DFT results

Formula & Case & Functional & Remark & Dopant scattering potential for electrons (rms matrix element times cell volume, between states 0.80 Å⁻¹ apart and 0.09 eV from the band edge) [eV Å³] \\
\hline
W_Ti-doped cubic SrTiO$_{3}$ (Pm-3m) at 12.5% Ti-site occupancy (2.1×10^21 cm^-3) & without spin-orbit coupling, periodic arrangement of neutral dopant atoms, undoped bulk r2SCAN cell dimensions & r²SCAN & not checked against measurements & 87 \\